Computed values

At the r2SCAN with a full core hole level, the mean spectrum of 32 random O atoms in amorphous multicomponent oxide with In, Ga and Zn cations in a mole ratio of 10:1:1 (non-defective, convolved with a 1 eV broadening function, energies calibrated using the peak observed for ZnO) (remark: such values missed their lab check; a learned potential made the glass) shows an O K-edge absorption onset at a cross section of 0.25 Mb of 531.40 eV, a center of mass of the O K-edge XAS spectrum between 528 and 548 eV of 538.31 eV, a position of the 1st of 2 absorption peaks at the O K edge of 533.3 eV and an energy of the 2nd of 2 peaks in the O K-edge XANES of 538.1 eV.